Computed values

When AlB2N2P (space group P3m1, trigonal) ((0001)-plane biaxial strain: +1.5%, cell clamped out of plane) is calculated with LDA (remark: doubtful: the gap is so narrow that the bands may be crossed or inverted), the calculated band gap is 0.1 eV.